formula  space group  functional  result
YPt4In4  P63/mmc  r2SCAN meta-GGA  average Bader volume of Y 14.4 Å³; average Bader volume of Pt 23.4 Å³; average Bader volume of In 18.3 Å³
orthorhombic In3Au2Sr3  Cmcm, no. 63  r2SCAN meta-GGA  average Bader volume of Sr 21.3 Å³; average Bader volume of Au 33.7 Å³; average Bader volume of In 33.0 Å³
rhombohedral ordered Mg2Sn0.5Si0.5  R-3m, no. 166  r2SCAN meta-GGA  average Bader volume of Mg 7.6 Å³; average Bader volume of Sn 57.7 Å³; average Bader volume of Si 52.5 Å³
orthorhombic CuPS  Pnma, no. 62  r2SCAN meta-GGA  average Bader volume of Cu 13.5 Å³; average Bader volume of P 17.2 Å³; average Bader volume of S 21.2 Å³
rhombohedral Zn2Au2Mg2Sr  R-3m, no. 166  r2SCAN meta-GGA  average Bader volume of Sr 20.8 Å³; average Bader volume of Mg 6.8 Å³; average Bader volume of Au 37.0 Å³; average Bader volume of Zn 21.3 Å³
Y5As4S  I4/m  r2SCAN meta-GGA  average Bader volume of Y 15.5 Å³; average Bader volume of As 33.3 Å³; average Bader volume of S 29.2 Å³
HgAs2  P-3m1  r²SCAN+rVV10  average Bader volume of Hg 33.0 Å³; average Bader volume of As 23.8 Å³
rhombohedral Al6PtLa2Ge4  R-3m, no. 166  r2SCAN meta-GGA  average Bader volume of La 23.4 Å³; average Bader volume of Pt 40.2 Å³; average Bader volume of Al 8.6 Å³; average Bader volume of Ge 34.4 Å³